Calculated properties

* Pb3La4 (#220): r²SCAN rate of change of the top mode's frequency with pressure 3.3 cm-1/GPa, mode Grüneisen parameter of the highest-frequency phonon 1.30, minimum Grüneisen coefficient of vibrational modes with wavenumbers of at least 50 cm-1 0.5, B 46 GPa
* VGaMgO4 (#91), at 600 kelvin: r²SCAN+U lattice thermal conductivity along the a axis within a single 100 nm grain 7.9 W/m-K, lattice thermal conductivity along the b axis within a single 100 nm grain 7.9 W/m-K, lattice thermal conductivity along the c axis within a single 100 nm grain 7.7 W/m-K
* Ga2Ag2SeS3 (#5), at 300 kelvin: r²SCAN 50% thermal conductivity accumulation frequency 34 cm^-1, 90% thermal conductivity accumulation frequency 112 cm^-1
* spinel Rh2CoS4, at 300 kelvin: r²SCAN frequency ω at which the normalized cumulative κL of 100 nm grains reaches 50% 86 cm^-1, frequency ω at which the normalized cumulative κL of 100 nm grains reaches 90% 152 cm^-1
* AlGa3N4 (#215): r²SCAN frequency of the most intense IR-active phonon 572 cm^-1, infrared intensity IIR of the strongest IR-active phonon 5584 km/mol, ΣI_IR 7366 km/mol, largest ωLO among the polar modes 792 cm^-1
* FeMgRb2H6 (#164): r²SCAN avg. on-site spring constant k of Rb 31 N/m, avg. on-site spring constant k of Mg 153 N/m, avg. on-site spring constant k of Fe 392 N/m, avg. on-site spring constant k of H 71 N/m
* Ni2SeS (#35), at 300 kelvin: r²SCAN 50% thermal conductivity accumulation frequency 38 cm^-1, 90% thermal conductivity accumulation frequency 69 cm^-1
* TiMn2S4 (#8): r²SCAN average phonon frequency 201 cm^-1, first-moment Debye temperature 385 K, largest gap in the phonon spectrum 0 cm^-1, zero-point energy (ZPE) 37.3 meV/atom, heat capacity per unit mass at constant volume and 298 K 0.559 J g⁻¹ K⁻¹
* MgNa2Si5O12 clinopyroxene, hole-type charge carriers: HSE06 with spin–orbit coupling (remark: The holes are so heavy that they may hop rather than move in bands, which the calculation assumes) Seebeck coefficient α for a doping density of 1e+18/cm³ at 900 K 858 uV/K, Seebeck coefficient α for a doping density of 1e+19/cm³ at 900 K 659 uV/K, Seebeck coefficient α for a doping density of 1e+20/cm³ at 900 K 461 uV/K, Seebeck coefficient α for a doping density of 1e+21/cm³ at 900 K 263 uV/K
* AgMgGaSe3 (Cm): r²SCAN+rVV10 upper limit of the phonon spectrum 333 cm^-1, frequency of the uppermost LO branch as q → 0 333 cm^-1, average phonon frequency 157 cm^-1, first-moment Debye temperature 302 K, largest gap in the phonon spectrum 11 cm^-1, zero-point energy (ZPE) 29.2 meV/atom
* GeSb2Te4 (#160): r²SCAN+rVV10 and r²SCAN (remark: signs depend on the cell's orientation) e15 -0.39 C m⁻², e22 -0.64 C m⁻², e31 -0.04 C m⁻², e33 0.61 C m⁻²
* TaF5 (#12): r²SCAN+rVV10 F_vib(50 K) 56 meV/atom, F_vib(100 K) 53 meV/atom, F_vib(200 K) 38 meV/atom, F_vib(298 K) 16 meV/atom, F_vib(600 K) -93 meV/atom, F_vib(1000 K) -292 meV/atom